Within rev-vdW-DF2, the band of the torsion of OH bonded to Ga (mixed with the skeletal bend at Ga bonded to four O; the lower in wavenumber of 2 such; 3 modes per cell) on hydroxylated β-Ga2O3(010) (5.8 terminal OH/nm², 5.8 bridging OH/nm²) (cell area 1.4 nm²) (remark: not checked against measurements; less sure, as it couples to atoms that were held) is found to have an out-of-plane IR intensity per cell of 1.7 km/mol.
Within HSE06 on r²SCAN geometries, a Ga atom (bonded to 4 O at 1.83 to 1.85 Å) in amorphous InGaZnO4 of low density (4.75 g/cm³) (defect-free, quenched sample 2) (remark: such values missed their lab check; a learned potential made the glass) is found to have a ⁷¹Ga quadrupolar coupling constant C_Q of -11.8 MHz.